CuPtSe2 (copper platinum selenide) in C2/m by r2SCAN+rVV10 → cell volume per atom 19.9 Å^3/atom
NbAsS5 in C2/m by r2SCAN+rVV10 → cell volume per atom 22.1 Å^3/atom